Computed values

LiCrGeO₄ [P4₁22] / DFT-r2SCAN / shear modulus 87 GPa / Young's modulus 218 GPa